DFT results

cubic Sc6Zn23Ge (No. 225) by r²SCAN -> formation energy -0.35 eV/atom